Computed values

| formula | symmetry | case | theory | remark | result |
|---|---|---|---|---|---|
| ordered Zn0.4Cd0.6S0.6Se0.4 | No. 8 | - | Stillinger-Weber (force field) | - | Voigt–Reuss–Hill shear modulus 35.62 GPa; modulus of elasticity (Hill average) 90.39 GPa; largest normal-mode wavenumber at the simulation cell's Brillouin-zone center 429.5 cm⁻¹; Cd5S3Se2–Zn5S3Se2 mixing energy (Cm endmembers as reference) 13.81 meV/atom |
| 1T-TaS2 | - | scandium dopant on a tantalum site, 25% Sc | DFT (r2SCAN) | - | mean density of states in a window of roughly ±0.4 eV centred on EF 0.327 states/eV per atom |
| Fe | - | (110) film, about 10 Å thick | DFT (PBE) | - | mean density of states in a window of roughly ±0.2 eV centred on EF 1.158 states/eV per atom; degree of spin polarisation around EF 13.56 %; maximum local spin moment 2.515 Bohr magnetons |
| A15 Nb3Ga | - | cadmium dopant on a gallium site, 25% Cd | DFT (PBE) | - | mean density of states in a window of roughly ±0.4 eV centred on EF 1.192 states/eV per atom |
| ordered GaTe0.25Se0.75 | No. 156 | - | PET-OMat-S+D3(BJ) (machine-learned potential) | - | ΔEf -0.47 eV/atom |
| Si3N4 | - | thin film exposing the (0001) face, about 7 Å thick | HSE06@PBE | - | valence band maximum below the vacuum level 6.68 eV |
| ordered In0.5Ga0.5S | No. 160 | 2D form, 1 layer | PBE+D3(BJ) | doubtful | electron affinity χ 4.55 eV |
| ordered Si0.5Sn0.5 | No. 156 | antimony dopant on a tin site (site 1 of 3), 1 in 12 | DFT (r2SCAN) | doubtful: it includes the strain energy of another functional's geometry | substitution energy 0.68 eV |